DFT results

RhBi4 in C2/m, monoclinic, neutral rhodium vacancy, 30-atom simulation cell, Rh-rich chemical potentials by vdW-DF-cx (remark: doubtful: it includes the strain energy of another functional's geometry) => formation enthalpy 0.96 eV
MgCd2ZnTe4 in Pmm2, orthorhombic, neutral zinc vacancy, supercell size: 32 atoms, reference: pure elements by GGA-PBEsol => formation enthalpy 2.52 eV
Pd4Bi3 in I4/mmm, tetragonal, neutral interstitial carbon atom, 35-atom simulation cell, Pd-rich chemical potentials by SevenNet-l3i5 (machine-learned potential) => formation enthalpy 3.36 eV
Ba3LaO4 in C2/m, monoclinic, neutral oxygen vacancy (next to 5 Ba and 1 La), supercell size: 32 atoms, reference: pure elements by MACE-MPA-0 (machine-learned potential) => formation enthalpy 6.46 eV
SrSn2Te3 in P-3m1, trigonal, neutral tin vacancy, supercell size: 24 atoms, reference: pure elements by r2SCAN meta-GGA => formation enthalpy 1.30 eV
GeSb4S7 in P-3m1, trigonal, neutral sulfur vacancy (site 3 of 4), supercell size: 36 atoms, reference: pure elements by rev-vdW-DF2 => formation enthalpy 1.44 eV
TaRuSi in Pnma, orthorhombic, neutral tantalum vacancy, supercell size: 24 atoms, reference: pure elements by GGA-PBEsol => formation enthalpy 3.58 eV
Ti4V9 in R-3m, rhombohedral, neutral vanadium vacancy (14-fold site), 52-atom simulation cell, Ti-rich chemical potentials by MACE-MPA-0 (machine-learned potential) (remark: doubtful) => formation enthalpy 2.12 eV
Zn8S4Se3Te in P3m1, trigonal, neutral sulfur vacancy (site 3 of 4), supercell size: 48 atoms, reference: pure elements by HSE06 hybrid DFT => formation enthalpy 3.96 eV
CrIr5 in Amm2, neutral Cr vacancy, 36-atom cell, Cr-rich by mBEEF (remark: doubtful: it includes the strain energy of another functional's geometry) => formation enthalpy 2.57 eV
Al4AsSb3 in I-42m, tetragonal, neutral arsenic on the aluminum site (site 2 of 2), supercell size: 32 atoms, reference: pure elements by DFT-LDA (remark: doubtful: it includes the strain energy of another functional's geometry) => formation enthalpy 1.55 eV
YRhGa in Pnma, orthorhombic, neutral gallium vacancy, supercell size: 24 atoms, reference: pure elements by PET-MAD-S 1.6 (machine-learned potential) => formation enthalpy 2.34 eV
MgIrZn2O6 in R3, rhombohedral, neutral interstitial hydrogen atom, supercell size: 40 atoms, reference: pure elements by rev-vdW-DF2 (remark: doubtful: it includes the strain energy of another functional's geometry) => formation enthalpy -0.84 eV
ScHfN2 in P63/mmc, hexagonal, neutral interstitial boron atom, supercell size: 32 atoms, reference: pure elements by GGA-PBEsol => formation enthalpy 4.04 eV
GaF3 in Cmcm, neutral F vacancy (site 4 of 4), 24-atom cell, Ga-rich by GGA-PBEsol => formation enthalpy 1.88 eV
HfZrSbAs in P63mc, hexagonal, neutral antimony vacancy, supercell size: 32 atoms, reference: pure elements by GGA-PBEsol => formation enthalpy 3.74 eV
Ga4Al3Sb7 in P1, triclinic, neutral aluminum on the gallium site (site 2 of 2), supercell size: 28 atoms, reference: pure elements by SOGGA => formation enthalpy 0.12 eV
Pb2AuI7 in P-1, triclinic, neutral lead vacancy, supercell size: 30 atoms, reference: pure elements by SOGGA (remark: doubtful: it includes the strain energy of another functional's geometry) => formation enthalpy 2.82 eV
La2Ru2GeSi in P4mm, neutral Ru interstitial, 24-atom cell, from the pure elements by AM05 (remark: doubtful: it includes the strain energy of another functional's geometry) => formation enthalpy 1.13 eV
B3N2P in C222, orthorhombic, neutral phosphorus on the boron site (next to 3 N and 1 P), supercell size: 24 atoms, reference: pure elements by DFT-LDA (remark: doubtful: it includes the strain energy of another functional's geometry) => formation enthalpy 3.36 eV
Zn5Se2Te3 in Imm2, neutral Li interstitial, 30-atom cell, from the pure elements by r2SCAN meta-GGA => formation enthalpy 0.66 eV
CrSi2-type NbGe2, neutral germanium on the niobium site, 27-atom simulation cell, Ge-rich chemical potentials by PET-OMAD-S (machine-learned potential) => formation enthalpy 2.31 eV
Al6PAs5 in C2, monoclinic, neutral arsenic vacancy (site 3 of 3), supercell size: 48 atoms, reference: pure elements by revTPSS (remark: doubtful: it includes the strain energy of another functional's geometry) => formation enthalpy 3.96 eV
ScHfIrRh in F-43m, cubic, neutral iridium on the hafnium site, supercell size: 32 atoms, reference: pure elements by PET-OMat-S (machine-learned potential) => formation enthalpy 1.77 eV